Computed values

r²SCAN run on As2Si2Zr5 (space group Cmce, No. 64) finished: colour CIELAB (L*) = 72, colour CIELAB (a*) = 2, colour CIELAB (b*) = 2, colour CIELAB (C*) = 3
r²SCAN run on ScV2Al20 (space group Fd-3m) finished: colour CIELAB (L*) = 84, colour CIELAB (a*) = 1, colour CIELAB (b*) = 0.00, colour CIELAB (C*) = 1
r²SCAN run on AgZn2 (space group Cmcm, No. 63) finished: colour CIELAB (L*) = 82, colour CIELAB (a*) = 1, colour CIELAB (b*) = -6, colour CIELAB (C*) = 6
r²SCAN run on CaIn6Ir (space group P4/mmm, No. 123) finished: colour CIELAB (L*) = 81, colour CIELAB (a*) = -1, colour CIELAB (b*) = -2, colour CIELAB (C*) = 3
r²SCAN run on Cu4Ga3GeLa2 (space group P-4m2, No. 115) finished: colour CIELAB (L*) = 78, colour CIELAB (a*) = 1, colour CIELAB (b*) = 4, colour CIELAB (C*) = 4
r²SCAN run on BaCu2Sb2 (space group I4/mmm, No. 139) finished: colour CIELAB (L*) = 74, colour CIELAB (a*) = 0.00, colour CIELAB (b*) = 1, colour CIELAB (C*) = 1
r²SCAN run on C4HfNb3 (space group Pm-3m, No. 221) finished: colour CIELAB (L*) = 67, colour CIELAB (a*) = 6, colour CIELAB (b*) = 2, colour CIELAB (C*) = 6
r²SCAN run on BIr3Mg3Ni2 (space group P-62m, No. 189) finished: colour CIELAB (L*) = 78, colour CIELAB (a*) = 0.00, colour CIELAB (b*) = 2, colour CIELAB (C*) = 2